Calculated properties

Task: estimate the DFT-r2SCAN result for Pt7NiCa8F48 (space group R-3, rhombohedral).
Answer: bulk modulus B 20 GPa

Q: What does rev-vdW-DF2 give for TiSe5 (space group Cmcm, orthorhombic)?
A: The heat of formation is -0.6 eV atom⁻¹.

Task: estimate the the study of a defect (r2SCAN, against HSE06's band edges) result for interstitial Cl in Bi2Si2O7 (space group C2/m).
Answer: energy of formation of the defect with the Fermi energy at the gap centre, in the growth limit that favours it 2.30 eV and formation energy of the interstitial with the Fermi level at midgap, referenced to the pure element 1.06 eV

Q: What does DFT-r2SCAN give for Al2RhLi (space group Fm-3m, cubic)?
A: The bulk modulus B is 130 GPa.

Task: estimate the DFT-HSE06 result for LaMnSbO6 (space group P312).
Answer: calculated E_g (direct) 4.41 eV

Task: estimate the DFT-r2SCAN result for the (21-30) facet of GaRhTa (space group P6_3/mmc, hexagonal).
Answer: work function φ 5.0 eV

Q: What does DFT-r2SCAN give for Zr4ScN6 (space group C2/m, monoclinic)?
A: The bulk modulus B is 208 GPa.

Task: estimate the DFT-r2SCAN result for the (112) facet of Pd7ScSi2 (space group I4/mmm, tetragonal).
Answer: work function φ 4.4 eV

Q: What does DFT-r2SCAN give for VCu3Te2Se2 (space group Cmm2, orthorhombic)?
A: The G is 22 GPa and the Young's modulus is 56 GPa.

Q: What does RPBE give for PdMgLiSb (space group F-43m, cubic) (compare: mixture)?
A: The bandgap computed using the RPBE functional is 0.00 eV.

Q: What does DFT-r2SCAN give for MnGdO4 (space group I4_1/amd, tetragonal)?
A: The magnetic moment is 0.0 Bohr magnetons per atom.

Task: estimate the DFT-r2SCAN result for the (001) surface of Mn6GeSi (space group P4/mmm).
Answer: γ_surf 1.8 J m-2